Formula, Space group, Case, Theory, Remark, ZPE-uncorrected E_bind(P_i–vacancy) with attraction taken as positive [eV], Interstitial P–vacancy binding energy including zero-point energy (positive = attractive) [eV]
VSi2, P6222, "P trapped at a vacancy of Si, P next to 5 V and 9 Si", r²SCAN, not checked against measurements, 6.34, 6.36